RhCuAl2 (P4/mmm, #123)
functional: MS2
calculated band gap: 0.00 eV

WReO6 (P4/mmm, #123), +0.75% (001) biaxial strain
functional: PBE
calculated band gap: 0.00 eV

ordered Sc0.5In0.5N (R-3m, #166), uniaxially strained by +1.2% along [1-100]
functional: PBE
calculated band gap: 1.84 eV

PbBrI, sheet
functional: GLLB-SC
calculated band gap: 4.59 eV

YNi2P2 (I4/mmm, #139)
functional: PBEsol
calculated band gap: 0.00 eV

CoPtAgAl (P4mm, #99)
functional: PBE
calculated band gap: 0.00 eV

ordered ReSe1.5S0.5, two-dimensional crystal
functional: HSE06
calculated band gap: 2.01 eV

Sr2MgBiO6 (Fm-3m, #225)
functional: PBE
calculated band gap: 0.00 eV